Calculated properties

PBEsol on r2SCAN geometries run on cubic Si (Fd-3m), knocked-on silicon atom, bonded to 4 Si, 144-atom cell at 0 K, kicked along [0.69 1 -0.38], 54° from pointing at a bonded neighbour, on a line that passes 1.2 Å from the Si atom 4.3 Å ahead, one trajectory after a recoil of 11.9 eV (remark: not checked against measurements) finished: potential energy over the perfect crystal's (at the trajectory's highest frame) = 9.05 eV
r²SCAN run on non-crystalline In-Zn oxide of metal composition In:Zn = 1:5, Zn atom (bonded to 5 O; 2.89 Å from the defect) at interstitial H (charge -1; as a hydroxyl; nearest metals Zn at 2.3 Å, Zn at 2.3 Å, Zn at 2.6 Å, Zn at 2.7 Å and Zn at 2.9 Å) (remark: such values missed their lab check; a learned potential made the glass; it may ionize in a larger cell; metals trap two of the electrons, and in HSE06 such forms are almost never as stable as charge +1) finished: quadrupole coupling C_Q of ⁶⁷Zn = -19.5 MHz, field-gradient asymmetry η = 0.56
r2SCAN+rVV10 run on bare molybdenum(110), reaction Mo(C6H6)2 → C12H11Mo* + H* (by C-H scission) at a full inhibitor layer of acetylacetone (enol) (bound by Hacac → C5H7O2* + ½ H2; 3.3 per nm²), less one molecule per cell,, 1.54 nm² cell (remark: not checked against measurements; a spectator ligand has slipped on or left its metal; a structure isn't fully relaxed) finished: reaction energy (from the separated reactants to the adsorbed products) = 0.02 eV
optB88-vdW//rev-vdW-DF2 run on atomic N adlayer on W(110), 1.14 nm² cell finished: mean formation energy per adsorbate (0.9 per nm², against N2(g)) = -1.90 eV, mean formation energy per adsorbate (5.3 per nm², against N2(g)) = -1.95 eV, mean formation energy per adsorbate (7.0 per nm², against N2(g)) = -1.92 eV, mean formation energy per adsorbate (8.8 per nm², against N2(g)) = -1.77 eV, mean formation energy per adsorbate (10.5 per nm², against N2(g)) = -1.58 eV, mean formation energy per adsorbate (12.3 per nm², against N2(g)) = -1.41 eV
transition-state theory on r2SCAN+rVV10 run on amorphous Si3N4 film surface with NH2 and NH site densities of 4.3 and 4.3 nm⁻², respectively, reaction N-H* + HfCl4 → N-HfCl3* + HCl at a full inhibitor layer of butylamine (bound by BuNH2 → C4H11N*; 1.7 per nm²), less one molecule per cell,, 1.16 nm² cell, gas at 10 Pa (remark: not checked against measurements; from a constrained structure, not a true saddle; its edge-sharing tetrahedra may be unusually reactive; one patch of a glass that a learned potential made; the products lie above the transition state; the slab has a lower form; with estimated vibrations) finished: Arrhenius activation energy of the reaction from the adsorbed state (250 °C) = 1.02 eV, log10 of the prefactor of the reaction from the adsorbed state in s⁻¹ (250 °C) = 13.1, log10 of the rate constant of the reaction from the adsorbed state in s⁻¹ (250 °C) = 3.3, log10 of the reaction probability per collision (250 °C) = 0.0
r2SCAN ΔSCF on r2SCAN+rVV10 geometries run on dehydrated amorphous SiO2 with strained, exposed Si sites and 1.4 free OH/nm², C atom (in CHO2; bonded to H and 2 O) of reacted HCOOH (split into CHO2 (on Si) and H (on O)), coverage 0.69 per nm² (remark: not checked against measurements; one small patch, and a learned potential made the glass; the surface is metastable, as it has a lower form; other products may be lower; less sure, as electrons probably drifted into a level that the hole pulls down) finished: core-level C 1s binding-energy shift (relative to C bonded to H and 2 O in gaseous HCOOH) = -0.20 eV, final-state (screening) part of the C 1s shift (relative to C bonded to H and 2 O in gaseous HCOOH) = -1.22 eV
binary-encounter-Bethe (BEB) theory on Hartree-Fock orbitals with an ωB97M-V threshold run on gaseous Mo(tBu)F5, name: (tert-butyl)pentafluoromolybdenum (remark: not checked against measurements; Hartree-Fock's electronic state may differ from DFT's) finished: electron-impact ionization rate coefficient (Maxwellian electrons, kT = 2 eV) = 1.1e-16 m³/s, electron-impact ionization rate coefficient (Maxwellian electrons, kT = 3 eV) = 1.2e-15 m³/s, electron-impact ionization rate coefficient (Maxwellian electrons, kT = 5 eV) = 1.1e-14 m³/s, electron-impact ionization rate coefficient (Maxwellian electrons, kT = 10 eV) = 7.9e-14 m³/s
rev-vdW-DF2 run on the reaction TiH(N(CH3)2)2Cl* → Ti(N(CH3)2)2Cl* + H* on Al-terminated Al3Ti(110) finished: Ti-H distance in the transition state (breaking bond) = 3.04 Å, magnitude of the transition state's imaginary frequency (rigid slab) = 606 cm-1, net Bader charge on the adsorbate in the transition state = -1.82 e, zero-point correction to the forward barrier = -0.10 eV
B2GP-PLYP-D3(BJ)//ωB97X-D3(BJ) run on reaction CF3OH(g) → CF3O(g) + H(g), parent molecule: trifluoromethanol (remark: not checked against measurements) finished: bond dissociation energy at 0 K = 4.96 eV
r²SCAN run on amorphous In-Ga-Zn oxide (In:Ga:Zn = 1:3:2), Ga atom (neighbours O at 1.87, 1.89 and 1.89 Å; nearest metal Ga at 2.72 Å; 1.98 Å from the defect) with the most spin in its sphere at an O vacancy holding one H (charge 0; as H on metal; the missing O was bonded to 3 Ga; nearest metals Ga at 1.7 Å, Ga at 2.0 Å, Ga at 2.1 Å, Ga at 3.4 Å and Ga at 3.6 Å) (remark: a learned potential made the glass; this form is never the stable one in HSE06) finished: net s spin on the atom (in its PAW sphere) = 0.091 electrons, net p spin on the atom (in its PAW sphere) = 0.096 electrons, net d spin on the atom (in its PAW sphere) = 0.012 electrons
r2SCAN+rVV10 run on one Cr atom on free-standing pristine monolayer 1T-HfS2 (remark: this method missed its lab check) finished: binding energy (at its deepest site, against the free atom, positive if bound) = 2.39 eV, energy relative to bulk Cr (at its deepest site) = 1.35 eV
r2SCAN+rVV10 run on free-standing Al2O3(001) (θ parent phase, C2/m, thickness of 6 cation layers), indexed on a 11.8 × 2.9 × 5.6 Å cell, 2×1 cell, with 2 H2O taken up on each face per 34 Å² cell (remark: not checked against measurements; sensitive to the arrangement of H; the k-mesh can miss a band edge) finished: electron affinity (from the bulk band edge, mean of both faces) = 1.38 eV